Computed values

## PbSi$_5$C$_6$ (P31m), (10$\bar{1}$0) surface plane, 9.6 Å thick film
GGA-PBEsol results
ionisation energy: 6.1 eV

## BiScSeTe$_2$, ultrathin sheet
HSE results
ionisation energy: 5.7 eV

## CsNC (Amm2), (010) surface plane, 17.2 Å thick film
r²SCAN+D4 results
ionisation energy: 6.0 eV

## CdBiS$_2$Cl (Pnma), (001) surface plane, 18.8 Å thick film
GGA-PBEsol results
ionisation energy: 5.0 eV

## In$_3$P$_2$As (I$\bar{4}$m2), (100) surface plane, 8.5 Å thick film
HSE06@PBE results
ionisation energy: 5.5 eV

## rhombohedral lanthanum aluminate (R$\bar{3}$c), (11$\bar{2}$0) surface plane, 5.4 Å thick film
PBE+D3 results
ionisation energy: 5.8 eV

## SbBr3 (C2/m), sheet, 2 layers
optB88-vdW results
ionisation energy: 6.8 eV

## BiSbSTe$_2$ (R3m), ultrathin sheet, 3 layers thick
MS2 results
remark: doubtful
ionisation energy: 6.0 eV